{"formula": "In_3 cluster on α-cristobalite SiO2(101) (2.4 OSiMe3/nm², 2.4 OH/nm²)", "case": "minimum-energy configuration found, non-reacted with the surface", "xc": "r²SCAN+rVV10", "remark": "this method missed its lab check; an atom lies within the surface; may include a change of the surface itself", "per-atom dissociation energy of the supported cluster into isolated adatoms [eV]": 0.60, "detachment energy of one atom to an isolated adatom [eV]": 1.17}